First-principles data

formula  space group  system  functional  remark  result
hexagonal germanium telluride (GeTe)  P6_3/mmc, no. 194  -  rev-vdW-DF2  doubtful  density of states N(E) averaged over approximately EF ± 0.2 eV 0.137 states/eV per atom
MnFeGa4O8  F-43m  -3.6% uniaxial strain along [110]  r2SCAN  not the ground state; doubtful  density of states N(E) averaged over approximately EF ± 0.4 eV 0.061 states/eV per atom; spin polarization near the Fermi level -82.48 %
monoclinic Mo3ReS8  Pm, no. 6  ε_biax = -0.8% in the (001) plane  PBE+D3(BJ)  -  density of states N(E) averaged over approximately EF ± 0.4 eV 0.235 states/eV per atom; ΔE vs. the undeformed cell 1.677 meV per atom; average of the two in-plane principal stresses (tension taken as positive) -1.878 GPa
Cd3Hg3S4Se2  Cm  +0.8% uniaxial strain along [100]  PBEsol  -  lattice parameter a 22.06 angstrom; b-axis lattice constant 4.188 angstrom; unit cell dimension c 6.832 angstrom; density 6.448 g cm⁻³; average nearest-neighbour interatomic distance 2.555 angstrom; shortest Se–neighbor distance in the first coordination shell 2.621 angstrom
ScNbO4  P-4m2  -  PBE  -  mh* (harmonic average over directions) 1.372 m_e
tetragonal Cd4SeSTe2  P4/mmm, no. 123  -  r2SCAN  -  density 6.769 g cm⁻³; average nearest-neighbour interatomic distance 2.922 angstrom; lattice parameter a 5.852 angstrom; unit cell dimension c 5.843 angstrom; mean bond length between the Cd site and its 6 nearest neighbours 2.925 angstrom
rhombohedral Li2NbBiO6  R3, no. 146  ε_biax = -3% in the (0001) plane  PBEsol  -  (0001) out-of-plane strain 1.302 %
rhombohedral MgZnNBr  R3m, no. 160  -  PBE+D3(BJ)  -  lattice parameter a 3.353 angstrom; unit cell dimension c 18.30 angstrom; density 5.134 g cm⁻³; average nearest-neighbour interatomic distance 2.286 angstrom
trigonal GaBN2  P3m1, no. 156  -  SCAN  -  mh* (harmonic average over directions) 0.664 m_e
trigonal InAl2As3  P3m1, no. 156  -  revPBE+D3  -  volume per atom 25 A^3/atom
rhombohedral Hf5CN4  R-3m, no. 166  +1.5% [1-100] uniaxial strain  PBE  -  average strain perpendicular to the loading direction -0.398 %
tetragonal PtNiSi2  P4mm, no. 99  -  PBEsol  -  E_f -0.6 eV per atom
gamma′-NbCo3  -  -  PBEsol  -  C44 181.5 GPa; Poisson's ratio (Voigt–Reuss–Hill average) 0.263; speed of sound (longitudinal, polycrystalline) 6.878 km s⁻¹; vt (polycrystal) 3.903 km s⁻¹; Debye temperature from elastic constants 572.3 K
rhombohedral Zn7S2Se5  R3m, no. 160  -  MACE-MPA-0 (machine-learned potential)  -  E_f -0.7 eV per atom
monoclinic In2Ga4PAs5  Pm, no. 6  -  LAK  -  calculated bandgap energy 0.8 eV
cubic strontium hydride fluoride (SrHF)  F-43m, no. 216  ε_biax = -0.75% in the (001) plane  AM05  -  volume per atom 16 A^3/atom